Task: estimate the one-shot HSE06 on r2SCAN+rVV10 orbitals and geometries result for a free-standing (001) film of 6 cation layers cut from polar orthorhombic (Pca21) ZrO2 (polar axis c, 1×2 cell, with 2 × (OH⁻ added on the positive face and H⁺ added on the negative face), doped with 1 Si for Zr per 53 Å² cell, dopants in the outermost cation layer at the polarization's negative face) (remark: the same calculation in r2SCAN+rVV10 missed its lab check).
Answer: Si segregation energy relative to the slab centre (negative if favourable) -2.054 eV per Si

Task: estimate the PBEsol on r2SCAN+rVV10 geometries result for an M-phase (P21/c) HfO<sub>2</sub> (-111) film with 6 layers of metal ions and vacuum on both sides (2×1 cell, bare, doped with 1 Si for Hf per 87 Å² cell, dopants in the outermost cation layer) (remark: the same calculation in r2SCAN+rVV10 missed its lab check).
Answer: Si segregation energy relative to the slab centre (negative if favourable) -1.185 eV per Si